Relaxed structures from a DFT study of Mg at the Σ11 (332)[1-10] symmetric tilt grain boundary in fcc Al

They can include metastable forms and reference structures, such as a clean host or a free molecule. Learned potentials proposed many of the starting structures, and made any amorphous part.

A bicrystal and its third vector (Al204), relaxed in r2SCAN:
204
Lattice="8.4739 0 0 0 13.2488 0 0 0 29.8896" pbc="T T T"
Al 0.706 9.91 0.601
Al 3.531 9.91 0.601
Al 6.355 9.91 0.601
Al 2.118 12.333 0.638
Al 4.943 12.333 0.638
Al 7.768 12.333 0.638
Al 0.706 1.407 1.305
Al 3.531 1.407 1.305
Al 6.355 1.407 1.305
Al 2.118 3.909 1.7
Al 4.943 3.909 1.7
Al 7.768 3.909 1.7
Al 0.706 6.359 1.874
Al 3.531 6.359 1.874
Al 6.355 6.359 1.874
Al 2.118 8.683 2.597
Al 4.943 8.683 2.597
Al 7.768 8.683 2.597
Al 0.706 11.185 2.994
Al 3.531 11.185 2.994
Al 6.355 11.185 2.994
Al 2.118 0.288 3.43
Al 4.943 0.288 3.43
Al 7.768 0.288 3.43
Al 0.706 2.713 3.842
Al 3.531 2.713 3.842
Al 6.355 2.713 3.842
Al 2.118 5.144 4.196
Al 4.943 5.144 4.196
Al 7.768 5.144 4.196
Al 0.706 7.498 4.685
Al 3.531 7.498 4.685
Al 6.355 7.498 4.685
Al 2.118 9.939 5.117
Al 4.943 9.939 5.117
Al 7.768 9.939 5.117
Al 0.706 12.346 5.587
Al 3.531 12.346 5.587
Al 6.355 12.346 5.587
Al 2.118 1.512 5.984
Al 4.943 1.512 5.984
Al 7.768 1.512 5.984
Al 0.706 3.923 6.387
Al 3.531 3.923 6.387
Al 6.355 3.923 6.387
Al 2.118 6.316 6.818
Al 4.943 6.316 6.818
Al 7.768 6.316 6.818
Al 0.706 8.735 7.237
Al 3.531 8.735 7.237
Al 6.355 8.735 7.237
Al 2.118 11.138 7.707
Al 4.943 11.138 7.707
Al 7.768 11.138 7.707
Al 0.706 0.308 8.127
Al 3.531 0.308 8.127
Al 6.355 0.308 8.127
Al 2.118 2.702 8.558
Al 4.943 2.702 8.558
Al 7.768 2.702 8.558
Al 0.706 5.112 8.961
Al 3.531 5.112 8.961
Al 6.355 5.112 8.961
Al 2.118 7.527 9.357
Al 4.943 7.527 9.357
Al 7.768 7.527 9.357
Al 0.706 9.934 9.827
Al 3.531 9.934 9.827
Al 6.355 9.934 9.827
Al 2.118 12.376 10.259
Al 4.943 12.376 10.259
Al 7.768 12.376 10.259
Al 0.706 1.48 10.748
Al 3.531 1.48 10.748
Al 6.355 1.48 10.748
Al 2.118 3.912 11.103
Al 4.943 3.912 11.103
Al 7.768 3.912 11.103
Al 0.706 6.336 11.515
Al 3.531 6.336 11.515
Al 6.355 6.336 11.515
Al 2.118 8.689 11.951
Al 4.943 8.689 11.951
Al 7.768 8.689 11.951
Al 0.706 11.191 12.348
Al 3.531 11.191 12.348
Al 6.355 11.191 12.348
Al 2.118 0.266 13.071
Al 4.943 0.266 13.071
Al 7.768 0.266 13.071
Al 0.706 2.716 13.245
Al 3.531 2.716 13.245
Al 6.355 2.716 13.245
Al 2.118 5.217 13.64
Al 4.943 5.217 13.64
Al 7.768 5.217 13.64
Al 0.706 7.54 14.306
Al 3.531 7.54 14.306
Al 6.355 7.54 14.306
Al 2.118 9.963 14.344
Al 4.943 9.963 14.344
Al 7.768 9.963 14.344
Al 2.118 3.339 15.546
Al 4.943 3.339 15.546
Al 7.768 3.339 15.546
Al 0.706 0.916 15.583
Al 3.531 0.916 15.583
Al 6.355 0.916 15.583
Al 2.118 11.841 16.25
Al 4.943 11.841 16.25
Al 7.768 11.841 16.25
Al 0.706 9.34 16.645
Al 3.531 9.34 16.645
Al 6.355 9.34 16.645
Al 2.118 6.89 16.819
Al 4.943 6.89 16.819
Al 7.768 6.89 16.819
Al 0.706 4.566 17.542
Al 3.531 4.566 17.542
Al 6.355 4.566 17.542
Al 2.118 2.064 17.939
Al 4.943 2.064 17.939
Al 7.768 2.064 17.939
Al 0.706 12.96 18.375
Al 3.531 12.96 18.375
Al 6.355 12.96 18.375
Al 2.118 10.536 18.786
Al 4.943 10.536 18.786
Al 7.768 10.536 18.786
Al 0.706 8.104 19.141
Al 3.531 8.104 19.141
Al 6.355 8.104 19.141
Al 2.118 5.751 19.63
Al 4.943 5.751 19.63
Al 7.768 5.751 19.63
Al 0.706 3.31 20.062
Al 3.531 3.31 20.062
Al 6.355 3.31 20.062
Al 2.118 0.902 20.532
Al 4.943 0.902 20.532
Al 7.768 0.902 20.532
Al 0.706 11.737 20.929
Al 3.531 11.737 20.929
Al 6.355 11.737 20.929
Al 2.118 9.326 21.332
Al 4.943 9.326 21.332
Al 7.768 9.326 21.332
Al 0.706 6.933 21.762
Al 3.531 6.933 21.762
Al 6.355 6.933 21.762
Al 2.118 4.514 22.182
Al 4.943 4.514 22.182
Al 7.768 4.514 22.182
Al 0.706 2.111 22.652
Al 3.531 2.111 22.652
Al 6.355 2.111 22.652
Al 2.118 12.941 23.072
Al 4.943 12.941 23.072
Al 7.768 12.941 23.072
Al 0.706 10.547 23.503
Al 3.531 10.547 23.503
Al 6.355 10.547 23.503
Al 2.118 8.136 23.906
Al 4.943 8.136 23.906
Al 7.768 8.136 23.906
Al 0.706 5.722 24.302
Al 3.531 5.722 24.302
Al 6.355 5.722 24.302
Al 2.118 3.314 24.772
Al 4.943 3.314 24.772
Al 7.768 3.314 24.772
Al 0.706 0.873 25.204
Al 3.531 0.873 25.204
Al 6.355 0.873 25.204
Al 2.118 11.769 25.693
Al 4.943 11.769 25.693
Al 7.768 11.769 25.693
Al 0.706 9.337 26.048
Al 3.531 9.337 26.048
Al 6.355 9.337 26.048
Al 2.118 6.913 26.46
Al 4.943 6.913 26.46
Al 7.768 6.913 26.46
Al 0.706 4.56 26.896
Al 3.531 4.56 26.896
Al 6.355 4.56 26.896
Al 2.118 2.058 27.292
Al 4.943 2.058 27.292
Al 7.768 2.058 27.292
Al 0.706 12.983 28.016
Al 3.531 12.983 28.016
Al 6.355 12.983 28.016
Al 2.118 10.533 28.189
Al 4.943 10.533 28.189
Al 7.768 10.533 28.189
Al 0.706 8.032 28.585
Al 3.531 8.032 28.585
Al 6.355 8.032 28.585
Al 0.706 3.286 29.288
Al 3.531 3.286 29.288
Al 6.355 3.286 29.288
Al 2.118 5.709 29.251
Al 4.943 5.709 29.251
Al 7.768 5.709 29.251

A bicrystal and its third vector (Al68), relaxed in r2SCAN:
68
Lattice="2.8246 0 0 0 13.2488 0 0 0 29.8482" pbc="T T T"
Al 0.706 9.904 0.597
Al 2.118 12.332 0.63
Al 0.706 1.4 1.304
Al 2.118 3.894 1.698
Al 0.706 6.348 1.867
Al 2.118 8.672 2.587
Al 0.706 11.179 2.987
Al 2.118 0.279 3.426
Al 0.706 2.705 3.836
Al 2.118 5.136 4.19
Al 0.706 7.492 4.677
Al 2.118 9.937 5.105
Al 0.706 12.345 5.579
Al 2.118 1.511 5.972
Al 0.706 3.92 6.381
Al 2.118 6.313 6.811
Al 0.706 8.734 7.227
Al 2.118 11.14 7.698
Al 0.706 0.311 8.113
Al 2.118 2.704 8.543
Al 0.706 5.114 8.952
Al 2.118 7.528 9.345
Al 0.706 9.937 9.819
Al 2.118 12.382 10.247
Al 0.706 1.488 10.734
Al 2.118 3.919 11.088
Al 0.706 6.345 11.498
Al 2.118 8.694 11.937
Al 0.706 11.201 12.337
Al 2.118 0.276 13.058
Al 0.706 2.73 13.226
Al 2.118 5.225 13.62
Al 0.706 7.542 14.294
Al 2.118 9.969 14.327
Al 2.118 3.345 15.521
Al 0.706 0.917 15.554
Al 2.118 11.849 16.228
Al 0.706 9.355 16.622
Al 2.118 6.9 16.791
Al 0.706 4.577 17.511
Al 2.118 2.069 17.911
Al 0.706 12.969 18.35
Al 2.118 10.544 18.76
Al 0.706 8.112 19.115
Al 2.118 5.757 19.602
Al 0.706 3.312 20.029
Al 2.118 0.904 20.503
Al 0.706 11.738 20.896
Al 2.118 9.329 21.305
Al 0.706 6.936 21.735
Al 2.118 4.515 22.151
Al 0.706 2.109 22.622
Al 2.118 12.937 23.038
Al 0.706 10.545 23.467
Al 2.118 8.135 23.876
Al 0.706 5.721 24.269
Al 2.118 3.312 24.743
Al 0.706 0.867 25.171
Al 2.118 11.761 25.658
Al 0.706 9.329 26.012
Al 2.118 6.904 26.422
Al 0.706 4.555 26.862
Al 2.118 2.048 27.261
Al 0.706 12.973 27.982
Al 2.118 10.518 28.15
Al 0.706 8.024 28.544
Al 2.118 5.707 29.218
Al 0.706 3.279 29.251
